First-principles data

compound; symmetry; theory; incompressibility [GPa]
Y₇Ni₈TiOF₃₉; #3; r2SCAN+U; 99